First-principles data

[DFT (r2SCAN)] amorphous Ga-Zn-O with Ga:Zn = 2:1, O atom (bonded to 1 Ga and 2 Zn; 3.21 Å from the defect) at an O vacancy holding one H (charge +1; as H on metal; the missing O was bonded to 2 Ga and 1 Zn; nearest metals Zn at 1.7 Å, Ga at 1.8 Å, Ga at 3.1 Å, Ga at 3.3 Å and Ga at 3.3 Å) (remark: not checked against measurements; a learned potential made the glass; without the cell's charged background, about 0.2 eV higher per unit of positive charge; with the core hole its sign may differ): O 1s binding energy shift without final-state effects, relative to the O average in the defect-free film = -0.77 eV, initial-state ΔBE(O 1s) vs. the same atom without the defect = -0.13 eV
[DFT (PBEsol)] amorphous SiO2 surface with 4.1 OH groups per nm², band of the C-C stretch of CH bonded to two C and Ru (the higher in wavenumber of 2 such; 2 modes per cell) at the reacting site before the step O-H* + O-Ru(C5H5)* → (O)2Ru* + CpH (earlier: RuCp2 binds at O-H and loses Cp as CpH), 1.5 nm² per periodic cell (remark: not checked against measurements; one small patch, and a learned potential made the glass; rough, from few k-points): integrated IR absorption intensity per cell, summed over both in-plane polarisations = 2.0 km/mol